Calculated properties

| formula | symmetry | case | theory | remark | result | measured |
|---|---|---|---|---|---|---|
| GeSi3C3Sn | P3m1 | - | LDA | - | lattice parameter a 3.349 angstrom; c lattice constant 11.33 angstrom | - |
| calcium selenite | Pnma | (110) face, 7.8 Å film | PET-MAD-S 1.6+D3(BJ) (machine-learned potential) | - | specific surface energy 0.7 J m-2 | - |
| InSbTe3 | Cc | (010) surface, 16.3 Å film | PBE | - | ionization potential 5.3 eV | - |
| AuCuSn2 | P3m1 | - | SevenNet-0 (machine-learned potential) | - | Voigt–Reuss–Hill shear modulus 14.08 GPa; VRH-averaged elastic modulus E 39.75 GPa; elastic tensor component C11 89.09 GPa; elastic tensor component C12 71.47 GPa; elastic tensor component C13 62.33 GPa; elastic tensor component C33 102.8 GPa | - |
| ZnInAlO4 | R3m | neutral Al monovacancy (V(Al)), 49-atom cell, from the pure elements | r²SCAN | - | defect formation energy 11.7 eV | - |
| rock-salt BaO | Fm-3m | (110) surface, 5.9 Å film | PBEsol | - | ionization potential 2.5 eV | BaO (Fm-3m): ionisation energy = 5 eV (photoemission threshold) |
| Pt2Ni2GeSi3 | Pm | Pd dopant on a Pt site (Pd(Pt)) (site 1 of 2), 12.5% Pd | optB88-vdW | - | DOS near EF (about ±0.4 eV) 0.262 states/eV per atom | - |
| ScGaO3 | R-3 | - | HSE03 | doubtful: it includes the strain energy of another functional's geometry | enthalpy of mixing ΔH_mix from the R-3 end members Sc2O3 and Ga2O3 36.58 meV per atom | - |